Calculated properties

Calculations on Sb substituting for Mo in TaWMoN3 [P3] (1 in 6) with PET-OMat-S (machine-learned potential) yield a substitution energy E_sub of 3.89 eV. Calculations on neutral antisite In on the Se sublattice (site 7 of 8) in ordered In₀.₈₇₅Ga₀.₁₂₅Se [P3m1] (48-atom cell, from the pure elements) with MACE-MPA-0+D3(BJ) (machine-learned potential) yield a formation enthalpy of 1.98 eV. Calculations on a (0001) slab of Ni₃AuBi₈ [R3̄] (3.7 Å film) with HSE06 yield a work function Φ of 3.90 eV. Calculations on a (112̄0) slab of CaHg₂ [P6/mmm] (12.2 Å film) with BLYP yield a surface energy σ of 0.74 J/m2.